Calculations on the point defect Li_Ga in wurtzite GaN in P63mc (charge 0, spin 1, about Cs symmetry, nucleus: Ga with 4 N at 1.89 to 1.97 Å, 3.86 Å from the atom with the most spin, mean of 2 alike) with HSE06 yield a ⁶⁹Ga quadrupolar coupling constant CQ of -17.9 MHz, an asymmetry parameter η of 0.34, an atomic spin population (Voronoi partitioning) of -0.002 electrons, a s-orbital spin population in the atom's PAW sphere of -0.001 electrons and a site-projected net spin of p character (PAW sphere) of -0.001 electrons.